Relaxed structures from a DFT study of W substituting for Si at the coincidence interface of C54 TiSi2(001) with two sheets of graphene

They can include metastable forms and reference structures, such as a clean host or a free molecule. Learned potentials proposed many of the starting structures, and made any amorphous part.

A periodic cell (Si63Ti32W), relaxed in r2SCAN+rVV10:
96
Lattice="9.5415 0 0 4.7707 8.214 8.507 4.7707 -8.214 8.507" pbc="T T T"
Ti 5.974 -2.037 2.119
Si 3.581 -0.702 2.126
Si 8.353 -0.701 2.115
Si 1.194 0.737 2.123
Si 5.963 0.735 2.13
Ti 3.573 2.064 2.143
Ti 7.16 -4.104 4.248
Si 4.785 -2.762 4.239
Si 9.576 -2.725 4.222
Si 7.168 -1.326 4.241
Ti 9.545 0.022 4.249
Si 11.908 -1.355 4.254
Ti 4.77 0.013 4.255
Si 7.162 1.342 4.256
Si 11.923 1.34 4.256
Si 4.767 2.775 4.267
Si 9.535 2.783 4.252
Ti 11.92 4.11 4.264
Si 3.57 -4.816 6.343
Ti 5.961 -6.143 6.378
Si 8.356 -4.815 6.414
W 10.736 -3.6 6.381
Si 5.962 -3.395 6.38
Ti 8.344 -2.069 6.367
Ti 13.121 -2.07 6.391
Si 10.731 -0.83 6.379
Si 5.963 -0.734 6.379
Si 8.358 0.707 6.381
Si 13.106 0.708 6.379
Ti 5.961 2.046 6.378
Ti 10.732 2.049 6.378
Si 8.348 3.392 6.376
Si 13.117 3.392 6.382
Si 5.962 4.827 6.38
Si 10.733 4.826 6.38
Ti 7.149 -8.208 8.508
Ti 11.923 -8.187 8.503
Si 4.773 -6.882 8.507
Si 9.518 -6.893 8.533
Si 7.144 -5.436 8.522
Si 11.881 -5.386 8.488
Ti 14.305 -4.102 8.512
Si 7.138 -2.762 8.518
Si 11.892 -2.724 8.538
Si 9.555 -1.356 8.504
Si 14.297 -1.326 8.518
Ti 7.154 0.012 8.505
Ti 11.92 0.021 8.51
Si 9.541 1.342 8.501
Si 14.304 1.342 8.502
Si 7.155 2.775 8.492
Si 11.929 2.782 8.507
Ti 4.765 4.123 8.498
Ti 9.545 4.111 8.496
Si 7.155 5.445 8.488
Si 11.923 5.451 8.501
Si 9.538 6.888 8.503
Si 14.304 6.895 8.495
Ti 9.502 -4.082 8.593
Ti 13.11 -6.141 10.621
Si 15.494 -4.809 10.64
Si 13.104 -3.369 10.635
Ti 15.49 -2.038 10.637
Si 8.344 -0.701 10.631
Si 13.114 -0.7 10.643
Si 5.96 0.735 10.629
Si 10.728 0.738 10.634
Ti 8.35 2.064 10.614
Ti 13.126 2.074 10.643
Si 5.96 3.402 10.599
Si 10.742 3.407 10.625
Si 13.13 4.846 10.632
Si 8.371 4.86 10.589
Ti 5.974 6.18 10.597
Si 10.736 -4.812 10.666
Si 8.323 -3.354 10.676
Ti 10.719 -2.033 10.667
Si 7.178 1.322 12.732
Si 9.55 2.778 12.742
Ti 7.192 4.132 12.674
Ti 11.93 -4.091 12.77
Si 9.539 -2.77 12.777
Si 14.313 -2.762 12.764
Si 11.931 -1.32 12.771
Si 16.697 -1.328 12.763
Ti 9.546 0.005 12.758
Ti 14.313 0.029 12.764
Si 11.921 1.333 12.757
Si 14.353 2.828 12.777
Ti 13.12 -2.052 14.886
Ti 17.885 -2.053 14.885
Si 10.732 -0.713 14.886
Si 15.505 -0.739 14.886
Si 8.364 0.738 14.881
Si 13.101 0.737 14.892
Ti 15.504 1.975 14.885

A periodic cell (C48Si41Ti21W), relaxed in r2SCAN+rVV10 with the first 33 atoms held:
111
Lattice="7.103 4.1253 0 -7.1453 4.1253 0 0.7723 -0.3913 22.6461" pbc="T T T"
C 6.3 3.184 16.144
C 0.373 1.12 16.191
C 2.747 1.121 16.25
C -0.817 1.809 16.179
C 1.558 1.809 16.234
C 3.932 1.809 16.219
C -0.826 3.184 16.191
C 1.55 3.184 16.238
C 3.924 3.184 16.204
C -2.015 3.872 16.206
C 0.36 3.873 16.208
C 2.735 3.872 16.236
C 5.109 3.873 16.162
C 7.485 3.872 16.178
C -2.023 5.246 16.186
C 0.351 5.247 16.192
C 5.1 5.247 16.18
C -0.837 5.934 16.155
C 1.536 5.935 16.239
C 3.912 5.934 16.238
C 1.527 7.309 16.238
C -3.199 3.184 16.254
C -4.39 3.873 16.267
C 2.726 5.246 16.253
Ti 2.7 6.632 19.547
Si 2.602 1.173 19.602
Ti 0.351 2.51 19.553
Ti 5.094 2.506 19.554
Si -1.908 3.836 19.601
Si 2.838 3.839 19.601
Si 7.571 3.85 19.591
Si 0.211 5.307 19.597
Si 4.976 5.291 19.595
Ti 0.764 0.829 1.186
Si -1.578 2.214 1.197
Si 3.17 2.213 1.194
Si -4.036 3.573 1.192
Si 0.712 3.576 1.194
Si 5.463 3.573 1.192
Ti -1.631 4.957 1.19
Ti 3.119 4.957 1.19
Si 0.774 6.341 1.187
Si -0.458 1.491 3.316
Ti -2.809 2.888 3.319
Ti 1.936 2.892 3.318
Si -5.159 4.292 3.311
Si -0.414 4.289 3.314
Si 4.334 4.284 3.313
Si -2.857 5.613 3.318
Si 1.895 5.623 3.308
Ti -0.458 7.017 3.317
Ti -0.435 2.892 5.425
Ti 4.313 2.892 5.419
Si 1.937 4.301 5.44
Ti 1.912 7.016 5.416
Si 1.908 1.495 5.452
Si -2.77 4.283 5.46
Si 6.691 4.284 5.46
Si -0.486 5.628 5.467
Si 4.296 5.606 5.453
Si 3.079 3.518 7.519
Si -6.287 3.684 7.523
Si -1.704 6.28 7.549
Si 3.143 6.407 7.518
Si 0.725 2.242 7.575
Si -1.618 3.493 7.6
Ti -3.995 4.963 7.622
Ti 0.733 5.003 7.629
Ti 5.47 4.891 7.667
Si -0.197 6.837 9.384
W 3.103 4.95 9.488
Ti 0.824 0.926 9.736
Si 3.301 2.426 9.682
Si -4.171 3.358 9.674
Si 0.904 3.5 9.655
Ti -1.769 4.871 9.715
Si -1.75 2.229 9.781
Ti 5.206 3.876 10.804
C -1.88 5.135 12.735
C -1.887 6.517 12.733
C 0.525 1.027 12.825
C 4.066 3.082 12.838
C -0.687 4.454 12.807
C 6.438 4.459 12.806
C 0.497 6.515 12.845
C -0.695 7.206 12.761
C -1.865 2.403 12.915
C 0.512 2.398 12.899
C 2.879 2.392 12.905
C -0.682 3.086 12.893
C 1.696 3.083 12.947
C -5.436 4.457 12.877
C -3.064 4.454 12.855
C 1.685 4.46 12.947
C 4.058 4.459 12.899
C -4.254 5.148 12.893
C 0.5 5.148 12.866
C 5.247 5.149 12.883
C 1.672 7.205 12.931
C -3.055 3.085 12.952
C 2.865 5.151 12.963
C 2.86 6.521 12.996
Si 1.552 1.837 21.713
Si -0.863 3.168 21.714
Si 3.885 3.169 21.714
Ti -3.229 4.565 21.667
Ti 1.52 4.567 21.665
Ti 6.271 4.565 21.674
Si -0.844 5.963 21.713
Si 3.907 5.96 21.706
Si 1.487 7.297 21.705

A periodic cell (C48Si41Ti21W), relaxed in r2SCAN+rVV10 with the first 33 atoms held:
111
Lattice="7.103 4.1253 0 -7.1453 4.1253 0 0.7723 -0.3913 22.6461" pbc="T T T"
C 6.3 3.184 16.144
C 0.373 1.12 16.191
C 2.747 1.121 16.25
C -0.817 1.809 16.179
C 1.558 1.809 16.234
C 3.932 1.809 16.219
C -0.826 3.184 16.191
C 1.55 3.184 16.238
C 3.924 3.184 16.204
C -2.015 3.872 16.206
C 0.36 3.873 16.208
C 2.735 3.872 16.236
C 5.109 3.873 16.162
C 7.485 3.872 16.178
C -2.023 5.246 16.186
C 0.351 5.247 16.192
C 5.1 5.247 16.18
C -0.837 5.934 16.155
C 1.536 5.935 16.239
C 3.912 5.934 16.238
C 1.527 7.309 16.238
C -3.199 3.184 16.254
C -4.39 3.873 16.267
C 2.726 5.246 16.253
Ti 2.7 6.632 19.547
Si 2.602 1.173 19.602
Ti 0.351 2.51 19.553
Ti 5.094 2.506 19.554
Si -1.908 3.836 19.601
Si 2.838 3.839 19.601
Si 7.571 3.85 19.591
Si 0.211 5.307 19.597
Si 4.976 5.291 19.595
Ti 0.783 0.825 1.18
Si -1.565 2.21 1.177
Si 3.182 2.209 1.182
Si -4.022 3.573 1.188
Si 0.726 3.576 1.181
Si 5.468 3.579 1.189
Ti -1.617 4.954 1.179
Ti 3.129 4.955 1.188
Si 0.789 6.337 1.184
Si -0.456 1.47 3.295
Ti -2.79 2.873 3.301
Ti 1.946 2.892 3.298
Si -5.148 4.273 3.316
Si -0.405 4.283 3.301
Si 4.362 4.305 3.321
Si -2.836 5.62 3.296
Si 1.906 5.637 3.326
Ti -0.444 7.005 3.293
Si 1.915 1.505 5.417
Ti -0.399 2.869 5.385
Ti 4.326 2.906 5.401
Si -2.779 4.266 5.381
Si 1.974 4.304 5.437
Si 6.771 4.269 5.408
Si -0.399 5.65 5.449
Ti 1.985 7.016 5.499
Si 4.226 5.655 5.582
Si -1.618 3.538 7.43
Si -1.68 6.237 7.449
Si 3.108 3.67 7.542
Ti -3.975 5.048 7.498
Si 0.794 2.267 7.557
Ti 5.635 4.828 7.586
Ti 0.704 4.952 7.651
Si 1.114 7.588 7.81
W -3.647 2.151 8.189
Si -0.536 6.939 9.38
Ti -1.96 4.804 9.592
Si 3 2.176 9.713
Si 0.397 3.465 9.652
Ti 0.581 0.974 9.785
Si -1.687 2.156 9.789
Si 2.474 4.702 9.774
Si -4.433 3.866 9.852
Ti 4.781 3.936 10.765
C 6.068 4.513 12.75
C 0.159 1.081 12.813
C 4.889 2.448 12.756
C 6.08 3.134 12.765
C -1.056 4.511 12.841
C -2.25 5.192 12.807
C 1.34 0.389 12.944
C -2.237 2.459 12.928
C 0.143 2.452 12.898
C -1.051 3.14 12.894
C 3.695 3.14 12.873
C 0.131 5.203 12.922
C 4.872 5.205 12.858
C 0.127 6.572 12.888
C 2.523 1.079 13.002
C 2.51 2.448 12.974
C -3.423 3.141 13.034
C 1.325 3.14 12.996
C -3.43 4.513 12.965
C 1.315 4.516 13.041
C 3.687 4.517 12.954
C 1.302 7.261 13.004
C 2.496 5.206 13.091
C 2.492 6.577 13.099
Si 1.552 1.837 21.709
Si -0.859 3.166 21.707
Si 3.891 3.17 21.711
Ti -3.227 4.563 21.66
Ti 1.524 4.566 21.661
Ti 6.273 4.564 21.666
Si -0.842 5.964 21.709
Si 3.909 5.957 21.705
Si 1.489 7.296 21.701

A periodic cell (C48Si41Ti21W), relaxed in r2SCAN+rVV10 with the first 33 atoms held:
111
Lattice="7.103 4.1253 0 -7.1453 4.1253 0 0.7723 -0.3913 22.6461" pbc="T T T"
C 6.3 3.184 16.144
C 0.373 1.12 16.191
C 2.747 1.121 16.25
C -0.817 1.809 16.179
C 1.558 1.809 16.234
C 3.932 1.809 16.219
C -0.826 3.184 16.191
C 1.55 3.184 16.238
C 3.924 3.184 16.204
C -2.015 3.872 16.206
C 0.36 3.873 16.208
C 2.735 3.872 16.236
C 5.109 3.873 16.162
C 7.485 3.872 16.178
C -2.023 5.246 16.186
C 0.351 5.247 16.192
C 5.1 5.247 16.18
C -0.837 5.934 16.155
C 1.536 5.935 16.239
C 3.912 5.934 16.238
C 1.527 7.309 16.238
C -3.199 3.184 16.254
C -4.39 3.873 16.267
C 2.726 5.246 16.253
Ti 2.7 6.632 19.547
Si 2.602 1.173 19.602
Ti 0.351 2.51 19.553
Ti 5.094 2.506 19.554
Si -1.908 3.836 19.601
Si 2.838 3.839 19.601
Si 7.571 3.85 19.591
Si 0.211 5.307 19.597
Si 4.976 5.291 19.595
Ti 0.769 0.837 1.178
Si -1.575 2.218 1.185
Si 3.174 2.217 1.195
Si -4.031 3.581 1.181
Si 0.72 3.583 1.177
Si 5.467 3.581 1.188
Ti -1.631 4.966 1.186
Ti 3.128 4.961 1.19
Si 0.792 6.338 1.185
Si -0.441 1.51 3.301
Ti -2.793 2.903 3.298
Ti 1.942 2.916 3.309
Si -5.154 4.301 3.297
Si -0.39 4.311 3.297
Si 4.347 4.268 3.333
Si -2.841 5.645 3.331
Si 1.895 5.61 3.319
Ti -0.441 7.035 3.288
Si 1.936 1.522 5.395
Ti -0.459 2.91 5.394
Si -2.759 4.289 5.435
Si 6.645 4.266 5.437
Si -0.519 5.631 5.385
Si 4.28 5.61 5.411
Ti 1.911 7.016 5.4
Ti 4.28 2.891 5.529
Si 2.031 4.25 5.6
Si 0.76 2.253 7.445
Si -6.341 3.686 7.459
Ti -4.003 4.859 7.518
Si 3.136 6.219 7.478
Si -1.659 3.467 7.61
Ti 5.503 4.949 7.615
Ti 0.592 5.075 7.568
Si -2.007 6.513 7.965
W 2.823 3.624 8.211
Si -0.033 6.871 9.457
Ti 1.044 0.993 9.623
Si 0.772 3.599 9.643
Si -1.319 2.207 9.734
Si -3.98 3.611 9.732
Ti -1.458 4.784 9.825
Si 3.482 5.39 9.764
Si 3.492 1.88 9.9
Ti 5.171 3.809 10.701
C -0.645 4.414 12.746
C -1.843 5.094 12.731
C -1.847 6.48 12.698
C -0.652 7.167 12.734
C -0.64 3.042 12.849
C 4.105 3.045 12.841
C 6.482 4.419 12.758
C 0.543 5.109 12.847
C 5.285 5.11 12.843
C 0.57 0.984 12.865
C -1.825 2.361 12.914
C 0.552 2.355 12.897
C -3.019 4.416 12.945
C 4.097 4.42 12.914
C 0.539 6.479 12.863
C 2.921 2.353 12.967
C -3.011 3.045 13.027
C 1.736 3.044 12.971
C -5.395 4.419 13.004
C 1.725 4.422 12.985
C -4.21 5.108 13.021
C 2.906 5.11 13.05
C 1.712 7.166 13.027
C 2.903 6.481 13.095
Si 1.554 1.843 21.707
Si -0.857 3.175 21.711
Si 3.89 3.176 21.713
Ti -3.224 4.573 21.661
Ti 1.525 4.573 21.657
Ti 6.274 4.571 21.671
Si -0.838 5.968 21.709
Si 3.909 5.964 21.704
Si 1.491 7.301 21.701

A periodic cell (C48Si41Ti21W), relaxed in r2SCAN+rVV10 with the first 33 atoms held:
111
Lattice="7.103 4.1253 0 -7.1453 4.1253 0 0.7723 -0.3913 22.6461" pbc="T T T"
C 6.3 3.184 16.144
C 0.373 1.12 16.191
C 2.747 1.121 16.25
C -0.817 1.809 16.179
C 1.558 1.809 16.234
C 3.932 1.809 16.219
C -0.826 3.184 16.191
C 1.55 3.184 16.238
C 3.924 3.184 16.204
C -2.015 3.872 16.206
C 0.36 3.873 16.208
C 2.735 3.872 16.236
C 5.109 3.873 16.162
C 7.485 3.872 16.178
C -2.023 5.246 16.186
C 0.351 5.247 16.192
C 5.1 5.247 16.18
C -0.837 5.934 16.155
C 1.536 5.935 16.239
C 3.912 5.934 16.238
C 1.527 7.309 16.238
C -3.199 3.184 16.254
C -4.39 3.873 16.267
C 2.726 5.246 16.253
Ti 2.7 6.632 19.547
Si 2.602 1.173 19.602
Ti 0.351 2.51 19.553
Ti 5.094 2.506 19.554
Si -1.908 3.836 19.601
Si 2.838 3.839 19.601
Si 7.571 3.85 19.591
Si 0.211 5.307 19.597
Si 4.976 5.291 19.595
Ti 0.776 0.831 1.185
Si -1.569 2.211 1.18
Si 3.183 2.209 1.182
Si -4.035 3.575 1.177
Si 0.717 3.577 1.185
Si 5.474 3.571 1.202
Ti -1.628 4.957 1.185
Ti 3.125 4.958 1.192
Si 0.774 6.347 1.192
Si -0.451 1.495 3.292
Ti -2.802 2.885 3.287
Ti 1.954 2.904 3.293
Si -5.146 4.277 3.308
Si -0.403 4.299 3.309
Si 4.341 4.29 3.32
Si -2.856 5.611 3.314
Si 1.889 5.63 3.317
Ti -0.455 7.005 3.348
Si 1.901 1.522 5.401
Ti -0.442 2.873 5.399
Ti 4.335 2.905 5.427
Si -2.771 4.238 5.419
Si 1.971 4.31 5.439
Si 6.702 4.3 5.467
Si -0.481 5.572 5.532
Si 4.29 5.645 5.457
Ti 1.906 7.016 5.459
Si -3.791 2.444 7.536
Si 3.081 3.467 7.507
Si -6.274 3.779 7.533
Ti -3.968 5.044 7.515
Si 0.773 2.325 7.553
Si -1.668 6.308 7.62
W -1.493 3.694 7.689
Ti 5.501 4.957 7.659
Ti 0.846 5.082 7.708
Si 3.12 4.962 9.333
Si -0.248 7.016 9.414
Ti 0.882 1.003 9.746
Si 0.514 3.523 9.669
Si 3.225 2.207 9.791
Si -1.596 2.286 9.839
Si -3.978 3.851 9.781
Ti -1.66 4.978 10.007
Ti 5.051 3.989 10.765
C -1.981 5.237 12.731
C -1.985 6.623 12.698
C -0.793 7.31 12.744
C 3.966 3.189 12.843
C -0.784 4.554 12.769
C 6.34 4.562 12.771
C 0.405 5.251 12.847
C 0.4 6.621 12.846
C 0.43 1.128 12.859
C 0.414 2.498 12.926
C -0.779 3.185 12.9
C -3.159 4.559 12.942
C 3.958 4.563 12.934
C 5.145 5.255 12.881
C -1.964 2.505 12.97
C 2.782 2.496 12.961
C -3.15 3.19 13.047
C 1.597 3.186 12.982
C -5.534 4.562 12.961
C 1.586 4.564 12.98
C -4.349 5.252 12.994
C 2.767 5.254 13.039
C 1.574 7.308 12.988
C 2.763 6.625 13.077
Si 1.554 1.84 21.71
Si -0.861 3.167 21.709
Si 3.885 3.17 21.713
Ti -3.228 4.565 21.659
Ti 1.521 4.568 21.664
Ti 6.271 4.562 21.673
Si -0.842 5.964 21.713
Si 3.907 5.957 21.704
Si 1.487 7.298 21.704

A periodic cell (C48Si41Ti21W), relaxed in r2SCAN+rVV10 with the first 33 atoms held:
111
Lattice="7.103 4.1253 0 -7.1453 4.1253 0 0.7723 -0.3913 22.6461" pbc="T T T"
C 6.3 3.184 16.144
C 0.373 1.12 16.191
C 2.747 1.121 16.25
C -0.817 1.809 16.179
C 1.558 1.809 16.234
C 3.932 1.809 16.219
C -0.826 3.184 16.191
C 1.55 3.184 16.238
C 3.924 3.184 16.204
C -2.015 3.872 16.206
C 0.36 3.873 16.208
C 2.735 3.872 16.236
C 5.109 3.873 16.162
C 7.485 3.872 16.178
C -2.023 5.246 16.186
C 0.351 5.247 16.192
C 5.1 5.247 16.18
C -0.837 5.934 16.155
C 1.536 5.935 16.239
C 3.912 5.934 16.238
C 1.527 7.309 16.238
C -3.199 3.184 16.254
C -4.39 3.873 16.267
C 2.726 5.246 16.253
Ti 2.7 6.632 19.547
Si 2.602 1.173 19.602
Ti 0.351 2.51 19.553
Ti 5.094 2.506 19.554
Si -1.908 3.836 19.601
Si 2.838 3.839 19.601
Si 7.571 3.85 19.591
Si 0.211 5.307 19.597
Si 4.976 5.291 19.595
Ti 0.779 0.833 1.185
Si -1.567 2.213 1.186
Si 3.184 2.212 1.178
Si -4.035 3.579 1.178
Si 0.719 3.58 1.177
Si 5.481 3.57 1.195
Ti -1.626 4.957 1.185
Ti 3.128 4.959 1.189
Si 0.779 6.345 1.195
Si -0.443 1.489 3.312
Ti -2.804 2.89 3.288
Ti 1.952 2.906 3.283
Si -5.138 4.303 3.316
Si -0.394 4.294 3.295
Si 4.358 4.286 3.313
Si -2.848 5.631 3.308
Si 1.906 5.626 3.317
Ti -0.437 7.024 3.344
Si 1.931 1.557 5.418
Ti -0.418 2.903 5.406
Ti 4.351 2.902 5.441
Si -2.744 4.264 5.409
Si 4.269 5.61 5.43
Ti 1.925 7.008 5.437
Si 1.939 4.277 5.457
Si 6.739 4.322 5.513
Si -0.446 5.606 5.477
Si -3.908 2.335 7.527
Si 2.939 3.386 7.504
Ti -3.992 4.914 7.516
Si -1.706 6.18 7.522
Si -1.62 3.44 7.584
Si 0.835 7.754 7.627
W 0.631 2.061 7.686
Ti 5.4 4.816 7.653
Ti 0.731 4.939 7.706
Si 3.037 5.001 9.364
Si -0.429 6.895 9.388
Ti -1.78 4.818 9.722
Si 3.078 2.073 9.759
Si -1.446 2.187 9.751
Si 0.629 3.466 9.798
Si -4.132 3.668 9.784
Ti 0.775 0.853 10.007
Ti 4.916 3.891 10.74
C 6.17 4.468 12.717
C -2.156 6.528 12.748
C 0.26 1.037 12.793
C -2.148 5.147 12.833
C 4.973 5.161 12.817
C -0.964 7.214 12.75
C -2.136 2.411 12.922
C 0.244 2.406 12.931
C -0.95 3.092 12.935
C 3.794 3.095 12.865
C -5.701 4.468 12.893
C -0.956 4.464 12.891
C 3.787 4.47 12.912
C 0.231 5.157 12.944
C 0.227 6.525 12.877
C 2.613 2.404 12.998
C -3.322 3.094 13.009
C 1.427 3.092 13.037
C -3.329 4.467 12.967
C 1.416 4.469 13.049
C -4.519 5.159 12.984
C 2.598 5.159 13.042
C 2.592 6.531 13.046
C 1.405 7.214 12.956
Si 1.555 1.84 21.709
Si -0.861 3.168 21.709
Si 3.89 3.175 21.711
Ti -3.225 4.567 21.657
Ti 1.523 4.572 21.662
Ti 6.274 4.567 21.673
Si -0.841 5.965 21.711
Si 3.912 5.962 21.705
Si 1.49 7.299 21.705

A periodic cell (C48Si41Ti21W), relaxed in r2SCAN+rVV10 with the first 33 atoms held:
111
Lattice="7.103 4.1253 0 -7.1453 4.1253 0 0.7723 -0.3913 22.6461" pbc="T T T"
C 6.3 3.184 16.144
C 0.373 1.12 16.191
C 2.747 1.121 16.25
C -0.817 1.809 16.179
C 1.558 1.809 16.234
C 3.932 1.809 16.219
C -0.826 3.184 16.191
C 1.55 3.184 16.238
C 3.924 3.184 16.204
C -2.015 3.872 16.206
C 0.36 3.873 16.208
C 2.735 3.872 16.236
C 5.109 3.873 16.162
C 7.485 3.872 16.178
C -2.023 5.246 16.186
C 0.351 5.247 16.192
C 5.1 5.247 16.18
C -0.837 5.934 16.155
C 1.536 5.935 16.239
C 3.912 5.934 16.238
C 1.527 7.309 16.238
C -3.199 3.184 16.254
C -4.39 3.873 16.267
C 2.726 5.246 16.253
Ti 2.7 6.632 19.547
Si 2.602 1.173 19.602
Ti 0.351 2.51 19.553
Ti 5.094 2.506 19.554
Si -1.908 3.836 19.601
Si 2.838 3.839 19.601
Si 7.571 3.85 19.591
Si 0.211 5.307 19.597
Si 4.976 5.291 19.595
Ti 0.766 0.84 1.179
Si -1.58 2.221 1.189
Si 3.173 2.218 1.181
Si -4.038 3.582 1.181
Si 0.711 3.587 1.18
Si 5.471 3.579 1.192
Ti -1.632 4.966 1.187
Ti 3.124 4.962 1.186
Si 0.779 6.348 1.183
Si -0.458 1.51 3.303
Ti -2.808 2.907 3.299
Ti 1.938 2.9 3.292
Si -5.148 4.306 3.299
Si -0.404 4.312 3.309
Si 4.343 4.276 3.314
Si -2.856 5.643 3.317
Si 1.894 5.63 3.299
Ti -0.447 7.026 3.312
Si 1.912 1.534 5.434
Ti -0.428 2.913 5.415
Si -2.769 4.315 5.434
Si 1.968 4.286 5.435
Si 6.698 4.304 5.434
Si 4.293 5.615 5.41
Ti 1.923 7.023 5.409
Ti 4.331 2.897 5.484
Si -0.495 5.636 5.459
Si 0.677 2.185 7.544
Si -3.849 2.385 7.457
Si 0.724 7.708 7.497
Si -1.656 3.522 7.577
Si 3.109 3.566 7.552
Ti 0.701 4.918 7.57
Ti -4.034 4.97 7.577
Ti 5.479 4.962 7.617
Si -1.699 6.456 7.828
Si 3.415 5.196 9.416
W 1.618 3.366 9.514
Si 0.278 6.54 9.572
Ti 0.959 0.719 9.676
Si -0.942 2.369 9.662
Ti -1.541 4.812 9.741
Si -3.959 3.529 9.756
Si 3.403 1.785 10.002
Ti 5.226 3.66 10.559
C 6.537 4.356 12.609
C 5.334 5.053 12.675
C -1.792 6.411 12.733
C -0.601 7.102 12.704
C 0.625 0.92 12.773
C -1.775 2.297 12.842
C 4.158 2.981 12.815
C 4.149 4.359 12.799
C 0.606 2.291 12.877
C -0.587 2.979 12.877
C -0.594 4.351 12.888
C -1.786 5.035 12.867
C 0.592 5.046 12.929
C 0.587 6.418 12.881
C 2.978 2.291 13
C -2.956 2.979 13.01
C 1.789 2.979 12.99
C -5.346 4.358 12.969
C -2.966 4.353 13.025
C 1.78 4.357 12.995
C 2.964 5.047 12.979
C 2.956 6.416 13.042
C 1.764 7.104 12.999
C -4.159 5.046 13.06
Si 1.554 1.844 21.708
Si -0.859 3.175 21.71
Si 3.888 3.176 21.71
Ti -3.226 4.571 21.659
Ti 1.524 4.574 21.659
Ti 6.274 4.571 21.674
Si -0.842 5.968 21.71
Si 3.909 5.963 21.703
Si 1.491 7.304 21.702

A periodic cell (C48Si41Ti21W), relaxed in r2SCAN+rVV10 with the first 33 atoms held:
111
Lattice="7.103 4.1253 0 -7.1453 4.1253 0 0.7723 -0.3913 22.6461" pbc="T T T"
C 6.3 3.184 16.144
C 0.373 1.12 16.191
C 2.747 1.121 16.25
C -0.817 1.809 16.179
C 1.558 1.809 16.234
C 3.932 1.809 16.219
C -0.826 3.184 16.191
C 1.55 3.184 16.238
C 3.924 3.184 16.204
C -2.015 3.872 16.206
C 0.36 3.873 16.208
C 2.735 3.872 16.236
C 5.109 3.873 16.162
C 7.485 3.872 16.178
C -2.023 5.246 16.186
C 0.351 5.247 16.192
C 5.1 5.247 16.18
C -0.837 5.934 16.155
C 1.536 5.935 16.239
C 3.912 5.934 16.238
C 1.527 7.309 16.238
C -3.199 3.184 16.254
C -4.39 3.873 16.267
C 2.726 5.246 16.253
Ti 2.7 6.632 19.547
Si 2.602 1.173 19.602
Ti 0.351 2.51 19.553
Ti 5.094 2.506 19.554
Si -1.908 3.836 19.601
Si 2.838 3.839 19.601
Si 7.571 3.85 19.591
Si 0.211 5.307 19.597
Si 4.976 5.291 19.595
Ti 0.755 0.823 1.179
Si -1.589 2.204 1.19
Si 3.162 2.203 1.172
Si -4.041 3.563 1.178
Si 0.708 3.569 1.178
Si 5.455 3.565 1.175
Ti -1.637 4.946 1.173
Ti 3.11 4.949 1.167
Si 0.762 6.33 1.17
Si -0.471 1.489 3.316
Ti -2.823 2.875 3.308
Ti 1.933 2.873 3.288
Si -5.165 4.277 3.298
Si -0.422 4.258 3.296
Si 4.33 4.285 3.28
Si -2.867 5.599 3.283
Si 1.875 5.609 3.274
Ti -0.468 7.011 3.288
Si 1.887 1.481 5.444
Ti -0.48 2.877 5.443
Ti 4.3 2.882 5.36
Si -2.81 4.278 5.445
Si 1.952 4.289 5.386
Si 6.698 4.259 5.449
Si -0.518 5.621 5.388
Ti 1.898 6.996 5.392
Si 4.237 5.588 5.46
Si 3.066 3.393 7.442
Si -1.767 6.204 7.446
Ti 0.687 4.958 7.501
Si 0.736 2.285 7.596
Ti -4.035 4.913 7.645
Ti 5.513 4.924 7.627
Si 3.11 6.443 7.604
Si 0.852 7.751 7.571
Si -1.745 3.478 7.667
Si 3.45 4.79 9.329
Si -0.723 7.252 9.276
W 1.428 6.148 9.551
Ti 0.9 0.983 9.716
Si 3.293 2.325 9.719
Ti -1.57 4.982 9.71
Si -1.352 2.374 9.834
Si 0.84 3.663 9.768
Ti 5.149 4.212 10.983
C 1.723 0.596 12.821
C 2.904 1.286 12.839
C 5.272 2.656 12.82
C -3.049 4.713 12.82
C -1.862 5.398 12.764
C -0.652 0.596 12.919
C 0.536 1.29 12.869
C 2.89 2.653 12.947
C -5.411 3.341 12.893
C 6.463 3.343 12.858
C -0.674 4.716 12.882
C 0.51 6.775 12.881
C -1.844 1.288 13.04
C -4.228 2.66 13.027
C -1.852 2.668 13.024
C 0.525 2.658 12.978
C -0.669 3.348 12.986
C 1.708 3.343 13.032
C 4.078 3.345 12.959
C -3.041 3.351 12.975
C 0.514 5.407 12.962
C 1.697 4.722 13.084
C 4.069 4.72 13.085
C 2.877 5.414 13.113
Si 1.545 1.828 21.707
Si -0.866 3.159 21.706
Si 3.884 3.16 21.702
Ti -3.233 4.556 21.657
Ti 1.515 4.558 21.656
Ti 6.265 4.559 21.668
Si -0.852 5.954 21.704
Si 3.9 5.953 21.697
Si 1.486 7.293 21.697
